Computed values

[r2SCAN] MgNi6As3P (space group P-6m2): energy width ΔE of the hyperbolic window = 0.00 eV, mean interband ε″ (800–2500 nm) = 45
[r2SCAN+U] ZnCoTi(PO4)3 (space group R3c): average net Bader charge per Zn atom = 1.48 e, average net Bader charge per Co atom = 1.89 e, average net Bader charge per Ti atom = 2.49 e, average net Bader charge per P atom = 3.90 e, average net Bader charge per O atom = -1.46 e
[r2SCAN] MgRuSi (space group P4/nmm): plasma frequency = 3.34 eV, vF,rms = 4.19 ×10⁵ m/s, electrical resistivity times electron MFP = 20.9 ×10⁻¹⁶ Ω m², lowest plasma frequency ωp = 2.00 eV, maximum Drude plasma frequency = 3.84 eV, figure of merit ρλ along the optimal transport axis = 16.4 ×10⁻¹⁶ Ω m²
[r2SCAN shifted to the HSE06 gap] BaGaPaO5 (space group C2/c): direct absorption onset at α = 1 μm⁻¹ = 5.71 eV, calculated blueshift of the absorption onset from the bandgap = 0.42 eV, direct absorption onset at α = 10 μm⁻¹ = 6.09 eV, direct contribution to the absorption coefficient at 589 nm = 0.00 per μm, limiting efficiency of a 0.5-micrometre-thick solar cell based on the direct absorption spectrum = 0.0 %